Computed values

Q: What does HSE06 give for H_i near the a-Hf0.5Zr0.5O2/a-SiO2 interface (4.5 Å into the amorphous Hf0.5Zr0.5O2 from interface 1, bonded to 1 O at charge +2, bonded to 1 Hf + 1 Zr at charge -2) (remark: one site in one model; the glass itself may hold the carrier; this method missed its lab check)?
A: The (+2/+1) charge transition level above the a-Hf0.5Zr0.5O2 VBM is 0.25 eV, the energy from the +2/+1 transition level up to the amorphous Hf0.5Zr0.5O2 CBM is 5.06 eV, the (+2/+1) charge transition level above the a-SiO2 VBM is 0.95 eV and the energy from the +2/+1 transition level up to the amorphous SiO2 CBM is 6.52 eV.